First-principles data

Q: What does rVV10 give for a sheet of SiTe in R-3m (2 layers) (remark: doubtful)?
A: The work function is 4.0 eV.

Q: What does HSE give for Au1 Cu3 in Pmmm, orthorhombic?
A: The density of states within about 0.2 eV of the Fermi level is 0.229 states/eV per atom and the mean Fermi velocity is 11.81 10⁵ m/s.

Task: estimate the GGA-PBEsol result for Mo incorporated on the Al sublattice (next to 3 C) in Al6 C3 N2 in R$\bar{3}$m, rhombohedral (on 1 of 18 sublattice sites) (remark: doubtful: the moment doesn't fit the electron count, so bands are partly filled on this k-mesh).
Answer: net spin moment of the cell 1.88 μB and largest spin moment on one atom 1.008 μB

Task: estimate the HISS result for the (001) O4 Si1 Sr2 surface in Fddd, orthorhombic (slab thickness = 9.7 Å).
Answer: electron affinity 1.8 eV

Task: estimate the r²SCAN result for ordered Ag$_8$Si$_{0.5}$Ge$_{0.5}$ in C2/m, monoclinic.
Answer: energy of mixing from Ag8Ge and Ag8Si in the I4/mmm structure 0.294 meV/atom

Q: What does SG4 give for VCr3 in P4/mmm?
A: The density of states within about 0.4 eV of the Fermi level is 0.628 states/eV per atom.

Q: What does GGA-PBEsol give for the (010) Pb3 S5 Zn2 surface in C2/m, monoclinic (slab thickness = 8.2 Å)?
A: The surface energy is 0.2 J/m².

Task: estimate the GGA-PBEsol result for the (10$\bar{1}$1) Co3 Rh2 surface in R$\bar{3}$m, rhombohedral (slab thickness = 11.2 Å).
Answer: density of states within about 0.2 eV of the Fermi level 1.376 states/eV per atom, spin polarisation near the Fermi level -27.55 % and largest spin moment on one atom 1.923 μB

Task: estimate the LDA result for ordered Mg$_{0.5}$Zn$_{0.25}$Cd$_{0.25}$S in Cm, monoclinic.
Answer: hole mass (harmonic mean over directions) 0.525 m_e

Q: What does SOGGA11 give for Nb substituting for Ti in TiCoPtAl in R3m (1 in 8) (remark: doubtful)?
A: The net spin moment of the cell is 0.068 μB and the largest spin moment on one atom is 1.237 μB.

Task: estimate the GGA-PBEsol result for Ca1 Ga2 Sn1 in Pnma, orthorhombic.
Answer: volume 23 Å³ per atom

Q: What does GGA-PBEsol give for C incorporated on the O sublattice (site 3 of 4) in Al2 Ca1 O4 in P2$_1$/m, monoclinic (with 6.25% carbon)?
A: The net spin moment of the cell is 2 μB and the largest spin moment on one atom is 1.032 μB.

Q: What does r²SCAN give for a neutral Cu vacancy in CuInCl4 in I-4 (30-atom cell, from the pure elements)?
A: The formation energy is 0.5 eV.

Task: estimate the r2SCAN+SOC result for TiPd7 in I4/mmm.
Answer: calculated band gap 0.0 eV

Q: What does GGA-PBEsol give for the (110) surface of Fe3Co2 in P4/mmm (4.0 Å film)?
A: The density of states within about 0.2 eV of the Fermi level is 0.947 states/eV per atom and the largest spin moment on one atom is 2.827 μB.

Q: What does GGA-PBEsol give for the (100) Cs3 O4 Re1 surface in I$\bar{4}$2m, tetragonal (slab thickness = 16.8 Å)?
A: The ionization energy is 2.9 eV.